Simulation summary

Q: What does r2SCAN+rVV10 give for Fm-3m KCl(110) on I-42d AgGaTe2(110)?
A: The interface separation energy is 0.393 J m-2, the minimum distance across the interface d$_{min}$ is 2.46 Å and the interface dipole barrier is -1.64 eV.